cubic In4As3N in P-43m, #215
functional: PBE
density of states within about 0.4 eV of the Fermi energy: 0.138 states/eV per atom
E_mix (ref. InN and InAs, both F-43m): 125.8 meV/atom

hexagonal Zn3Li in P63/mmc, #194
functional: PBE
remark: doubtful
density of states within about 0.4 eV of the Fermi energy: 0.232 states/eV per atom

ZrPtS2Se2 in P-3m1, Sb substituting for Se (next to 3 Zr), 1 in 16
functional: LDA
density of states within about 0.4 eV of the Fermi energy: 0.196 states/eV per atom

ZrMoTe4 in P21/m
functional: LDA
density of states within about 0.4 eV of the Fermi energy: 0.463 states/eV per atom

rhombohedral ScGeSbTe4 in R3m, #160, neutral scandium-on-antimony antisite (Sc_Sb), 28-atom supercell
functional: rVV10
remark: doubtful
density of states within about 0.4 eV of the Fermi energy: 0.177 states/eV per atom

SnHfGe2 in R3m
functional: PBEsol
remark: doubtful: the average over energy may be far from the value at the Fermi level itself, and can even change the other way
density of states within about 0.4 eV of the Fermi energy: 0.313 states/eV per atom

orthorhombic Sn3Ba5 in Fmmm, #69, gallium at the tin position (Ga_Sn) (8-fold site), 1 out of 12
functional: r²SCAN
density of states within about 0.4 eV of the Fermi energy: 0.562 states/eV per atom

PtInGa in F-43m, Pb substituting for Ga, 1 in 8
functional: PBE
density of states within about 0.4 eV of the Fermi energy: 0.443 states/eV per atom

VS2, hafnium at the vanadium position (Hf_V) in a sheet, 1 out of 12
functional: r²SCAN
density of states within about 0.4 eV of the Fermi energy: 0.396 states/eV per atom
spin polarization ratio near the Fermi energy: 19.33 %
largest single-site spin moment (m_max): 0.811 Bohr magnetons

orthorhombic Sc3S2N in Immm, #71
functional: PBE+D2
density of states within about 0.4 eV of the Fermi energy: 0.426 states/eV per atom

tetragonal Zr2N in P42/mnm, #136, carbon at the nitrogen position (C_N), 1 out of 8
functional: PBEsol
density of states within about 0.4 eV of the Fermi energy: 0.545 states/eV per atom

trigonal NiCo2Si6 in P-3m1, #164
functional: WC
density of states within about 0.4 eV of the Fermi energy: 0.245 states/eV per atom

LiTi3S6 in P-3m1, V substituting for Ti (site 1 of 2), 1 in 12
functional: PBE+D3(BJ)
density of states within about 0.4 eV of the Fermi energy: 0.368 states/eV per atom
spin polarization ratio near the Fermi energy: 14.54 %
M_tot per cell: 2.127 Bohr magnetons
largest single-site spin moment (m_max): 1.379 Bohr magnetons

trigonal MoCrN2 in P3m1, #156
functional: LDA
density of states within about 0.4 eV of the Fermi energy: 0.543 states/eV per atom

cubic CuNi in Pm-3m, #221, germanium at the copper position (Ge_Cu), 12.5% Ge substitution
functional: LDA (VWN)
density of states within about 0.4 eV of the Fermi energy: 0.663 states/eV per atom

orthorhombic Co2YB2 in Fmmm, #69
functional: revPBE
density of states within about 0.4 eV of the Fermi energy: 0.380 states/eV per atom